LAK + Landauer transport predicts that an fcc Ir bicrystal boundary of asymmetric tilt type, 8.9° about [111], plane pair (0 1 -1)/(1 5 -6) (remark: the same calculation in r2SCAN missed its lab check) has a specific resistance of 0.301 fΩ m², a mean electron reflection probability for incidence from the (0 1 -1) grain of 36.9 %, a mean electron reflection probability for incidence from the (1 5 -6) grain of 37.8 % and a Landauer conductance per unit area of 1.241 ×10¹⁵ S/m².
r2SCAN meta-GGA predicts that Vac<sub>O</sub>-Li<sub>Zn</sub> in InGaZnO<sub>4</sub> in No. 10 (cations ordered, O site, first shell of 3 In + 1 Zn with mean distance 2.12 Å, m<sub>tot</sub> = 0 μB at q = +1 and 1 μB at q = 0, metastable (not lowest-energy) state at q = +1) (remark: one charge is never the lowest (negative U); one charge would lose its carrier to a band; this method missed its lab check) has a trap level E<sub>t</sub> − E<sub>v</sub> (+/0) of 1.82 eV and a trap depth E<sub>c</sub> − E<sub>t</sub> (+/0) of -0.02 eV.